Simulation summary

Calculations on the (100) facet of CoAuCu4Sn6 (space group C2/m, monoclinic) (film 18.7 angstroms in thickness) with HSE (remark: doubtful: it includes the strain energy of another functional's geometry) yield a surface energy σ of 0.99 J/m².
Calculations on the (100) facet of NbWMo2 (space group Immm, orthorhombic) (film 7.9 angstroms in thickness) with HISS (remark: doubtful: it includes the strain energy of another functional's geometry) yield a surface energy σ of 3.97 J/m².
With GGA-PBEsol, we obtain for the (100) facet of Sr3PdCu (space group P2_1/m, monoclinic) (film 14.1 angstroms in thickness) a surface energy σ of 0.54 J/m².
With r²SCAN, we obtain for the (11-20) facet of Sc2InS (space group R-3m, rhombohedral) (film 7.1 angstroms in thickness) a surface energy σ of 1.18 J/m².
With WC, we obtain for the (10-10) facet of MgFe2 (space group P6_3/mmc, hexagonal) (film 8.3 angstroms in thickness) (remark: doubtful: it includes the strain energy of another functional's geometry) a surface energy σ of 1.72 J/m².
Calculations on the (010) surface of Cs2BeO2 (space group C2/m) (8.8 Å film) with SG4 (remark: doubtful: it includes the strain energy of another functional's geometry) yield a surface energy σ of 0.14 J/m².
With SevenNet-0 (machine-learned potential), we obtain for the (11-20) facet of Ba2NiZn (space group R3m, rhombohedral) (film 6.5 angstroms in thickness) a surface energy σ of 0.36 J/m².
Calculations on the (100) facet of RbLiWO4 (space group I-4, tetragonal) (film 8.6 angstroms in thickness) with r²SCAN yield a surface energy σ of 0.34 J/m².
With optB86b-vdW, we obtain for the (110) surface of Sr2ZnPAs (space group Cmc21) (16.3 Å film) (remark: doubtful: it includes the strain energy of another functional's geometry) a surface energy σ of 1.04 J/m².
Calculations on the (010) facet of ordered InP0.5As0.5 (space group Pmc2_1, orthorhombic) (film 21.9 angstroms in thickness) with LAK (remark: doubtful: it includes the strain energy of another functional's geometry) yield a surface energy σ of 0.54 J/m².
Calculations on the (110) surface of Sr2CdPAs (space group Cmc21) (12.6 Å film) with HSE yield a surface energy σ of 0.90 J/m².
Calculations on the (110) facet of RhInBi (space group F-43m, cubic) (film 11.4 angstroms in thickness) with MACE-MPA-0 (machine-learned potential) yield a surface energy σ of 0.58 J/m².
With GGA-PBEsol, we obtain for the (100) surface of CaIrSn (space group P4/nmm) (11.0 Å film) a surface energy σ of 0.99 J/m².
With r²SCAN+SOC, we obtain for the (0001) facet of VMo6 (space group R-3m, rhombohedral) (film 6.3 angstroms in thickness) a surface energy σ of 3.30 J/m².
Calculations on the (110) facet of Pd2NiTe4 (space group C2/m, monoclinic) (film 7.6 angstroms in thickness) with PET-OMat-S (machine-learned potential) yield a surface energy σ of 0.38 J/m².
With BEEF-vdW, we obtain for the (010) surface of Mg2ZrIr3 (space group Cmmm) (20.1 Å film) a surface energy σ of 2.15 J/m².
With DFT-LDA, we obtain for the (11-20) facet of tantalum digermanide (TaGe2) (space group P6_222, hexagonal) (film 4.1 angstroms in thickness) (remark: doubtful: it includes the strain energy of another functional's geometry) a surface energy σ of 1.73 J/m².
With MACE-MPA-0 (machine-learned potential), we obtain for the (010) surface of Y6BSe3S2 (space group C2/m) (5.9 Å film) a surface energy σ of 0.82 J/m².
With PET-OMat-S (machine-learned potential), we obtain for the (001) facet of TaIr (space group I4_1/amd, tetragonal) (film 10.4 angstroms in thickness) a surface energy σ of 2.63 J/m².
With r²SCAN, we obtain for the (110) facet of ordered Hf0.8Zr0.2Co (space group P4/mmm, tetragonal) (film 8.8 angstroms in thickness) a surface energy σ of 2.16 J/m².
Calculations on the (010) surface of Co2PtNi3 (space group Amm2) (5.1 Å film) with optPBE-vdW (remark: doubtful: it includes the strain energy of another functional's geometry) yield a surface energy σ of 2.21 J/m².
With r²SCAN, we obtain for the (11-20) facet of SrZrPI (space group R3m, rhombohedral) (film 4.0 angstroms in thickness) a surface energy σ of 0.69 J/m².
Calculations on the (001) facet of VPd (space group P4/nmm, tetragonal) (film 5.9 angstroms in thickness) with PET-OMat-S (machine-learned potential) yield a surface energy σ of 1.40 J/m².
Calculations on the (110) facet of LaTa2Ru3 (space group P4/mmm, tetragonal) (film 6.6 angstroms in thickness) with TM (remark: doubtful: it includes the strain energy of another functional's geometry) yield a surface energy σ of 2.35 J/m².